DFT results

HSE06 run on Hg₈Cd₇PdO₁₆ (space group C2/m) finished: enthalpy of formation = -0.63 eV atom⁻¹
DD-RSH-CAM with spin-orbit coupling run on Sc₆WO₁₂ (space group R-3) finished: theoretical E_g = 5.59 eV
r2SCAN run on Y₂Al₃Si₄ (space group Cmce) finished: bulk elastic modulus = 89 GPa
PBEsol run on Ca₃Pt₂Ge₃ (space group Cmcm) finished: cell volume per atom = 20.6 A^3/atom
r2SCAN run on keutschite (AgCu₂AsS₄) finished: hot-electron scattering time for polar LO-phonon emission = 110.7 fs, hot-electron cooling rate −dE/dt from polar LO-phonon emission = 0.224 eV/ps, effective mass m* of hot electrons = 0.189 mₑ, hot-hole mean free time for polar phonon emission = 51.4 fs, hot-hole −dE/dt from polar LO-phonon emission = 0.484 eV/ps, hot-hole effective mass = 0.762 mₑ
HSE06 with spin-orbit coupling where it matters, over all directions run on CaCdO₂ (space group R-3m) finished: average electron effective mass = 0.32 mₑ
a hydrogen-like model (on r2SCAN's band mass) run on Cu₂HgSnS₄ (space group I-42m), Mgᵢ defect (remark: a hydrogen-like estimate) finished: depth of the donor charge transition level from the CBM = 0.00 eV, deepest defect transition level, from the nearer of the VBM and CBM = 0.01 eV
HSE06 run on AlSiS (space group R-3m) finished: theoretical E_g = 1.56 eV